DFT results

Ga2SiO5 [Pnnm] | HSE06 | calculated minimum direct band gap 5.41 eV | crystal density 4.40 g/cm³ | E<sub>hull</sub> (compound itself excluded from the hull) 17 meV per atom
cubic Tl<sub>3</sub>NbSe<sub>4</sub> [I-43m], (100) face | r²SCAN+rVV10 | surface energy σ 0.30 J/m²
triclinic BaV<sub>8</sub>O<sub>16</sub> [P-1] | r²SCAN+U | crystal density 4.57 g/cm³ | E<sub>hull</sub> (compound itself excluded from the hull) 5 meV per atom
CaMnO2 [R-3m] | r²SCAN | crystal density 4.33 g/cm³ | E<sub>hull</sub> (compound itself excluded from the hull) 50 meV per atom | cohesive energy E<sub>c</sub> 5.26 eV per atom
trigonal Rb<sub>2</sub>AgRhCl<sub>6</sub> [P-3m1] | an independent-particle absorption spectrum (r²SCAN+rVV10, shifted to HSE06's gap) | calculated absorption onset relative to the band gap 0.25 eV | double refraction for 589 nm light 0.033 | refractive index n (λ = 589 nm) 1.92
LaWN3 [R3c] | r²SCAN | average volume per atom 13.0 A^3/atom
rhombohedral LuBiO<sub>3</sub> [R3c] | r²SCANh | average volume per atom 15.3 A^3/atom
tetragonal Sm<sub>2</sub>TlH<sub>2</sub> [I4/mmm], (102) face | r²SCAN | work function Φ 3.34 eV
orthorhombic AlTa<sub>2</sub>O<sub>6</sub> [Cmmm] | r²SCAN0 | formation enthalpy -3.11 eV per atom
orthorhombic CrSeCl [Pmmn] | HSE06 | calculated energy gap 1.05 eV
cubic NbFe<sub>3</sub>Ni<sub>12</sub> [Im-3m], (111) face | r²SCAN | surface energy σ 2.27 J/m²
CuGeAsTe [R3m] | r²SCAN+rVV10 | crystal density 5.81 g/cm³ | E<sub>hull</sub> (compound itself excluded from the hull) 50 meV per atom | cohesive energy E<sub>c</sub> 3.48 eV per atom | D(E<sub>F</sub>) 0.25 per eV per atom
cubic Dy<sub>4</sub>Rh<sub>7</sub>Ge<sub>6</sub> [Im-3m] | r²SCAN | average volume per atom 17.1 A^3/atom
Na2PdP [Cmcm] | r²SCAN+rVV10 (remark: the magnetic order is undecided) | total magnetic moment per atom 0.08 μB per atom
hexagonal Na<sub>3</sub>Sr<sub>3</sub>GaP<sub>4</sub> [P6<sub>3</sub>mc], (10-10) face | r²SCAN+rVV10 | ionisation energy 2.49 eV
GeV3O9 [Cc], double counting: following, kelvin: 600 | r²SCAN+DMFT at 600 K, paramagnetic | DMFT long-time local moment along one axis in the paramagnetic state, maximum over sites 0.83 μB